compound & symmetry & functional & absorption threshold for vertical transitions at α = 1 μm⁻¹ [eV] & calculated optical absorption onset relative to E$_g$ [eV] & absorption threshold for vertical transitions at α = 10 μm⁻¹ [eV] & direct-transition absorption coefficient α(589 nm) [per μm] & maximum theoretical PV efficiency for a 0.5-micrometer-thick absorber (direct absorption only) [%] \\
\hline
Ba$_8$Bi$_4$Zr$_3$O$_{24}$ & I4/mmm & r²SCAN shifted to the HSE06 gap & 3.98 & 0.77 & 4.39 & 0.00 & 0.2 \\
C12H21BrO3 & P-1 & r²SCAN+rVV10 shifted to the HSE06 gap & 6.11 & 0.19 & 7.31 & 0.00 & 0.0 \\
NaOCN & R3m & r²SCAN shifted to the HSE06 gap & 6.45 & 0.48 & 8.61 & 0.00 & 0.0 \\
RbLiPuO$_3$ & P2$_1$/m & r²SCAN shifted to the HSE06 gap & 2.88 & 0.21 & 3.40 & 0.00 & 5.5 \\